Calculated properties

Task: estimate the vdW-DF2 result for Hf(NMe2)4 adsorbed on bare TiN(100) (adsorbed as the whole molecule, 0.86 per square nanometre) (remark: the same calculation in r2SCAN+rVV10 missed its lab check).
Answer: energy of adsorption, negative when adsorption is favorable -1.84 eV